First-principles data

rSCAN run on CrW3C2N2 (P3m1) (remark: doubtful: it includes the strain energy of another functional's geometry) finished: formation energy = -0.22 eV/atom
vdW-DF-C09 run on beta-zinc tetraborate (remark: doubtful: it includes the strain energy of another functional's geometry) finished: formation energy = -2.51 eV/atom
r²SCAN+D3(BJ) run on Hf3TiO2 (C2/m) (remark: doubtful: it includes the strain energy of another functional's geometry) finished: formation energy = -1.91 eV/atom
r²SCAN run on TaSnTeS2Se (Cm) (remark: doubtful: it includes the strain energy of another functional's geometry) finished: formation energy = -0.61 eV/atom
PET-MAD-S 1.6 (machine-learned potential) run on NbTiSe4 (Cmmm) finished: formation energy = -0.97 eV/atom
HSE run on Mg3YLu2Ir2Au (Amm2) (remark: doubtful: it includes the strain energy of another functional's geometry) finished: formation energy = -0.73 eV/atom
PET-OMat-S (machine-learned potential) run on CrCu4 (P-1) (remark: not the ground state) finished: formation energy = 0.17 eV/atom
HSE run on Ti2Ir3Ni2Al3 (P4mm) (remark: doubtful: it includes the strain energy of another functional's geometry) finished: formation energy = -0.92 eV/atom
GGA-PBEsol run on BaPbHfNbO6 (P42/mmc) finished: formation energy = -2.79 eV/atom
PET-MAD-S 1.6 (machine-learned potential) run on TiPd (P4/nmm) finished: formation energy = -0.55 eV/atom
MACE-MPA-0 (machine-learned potential) run on CoNi3TaGe (P3m1) finished: formation energy = -0.24 eV/atom
r²SCAN run on Cu3Ge (I4/mmm) finished: formation energy = 0.03 eV/atom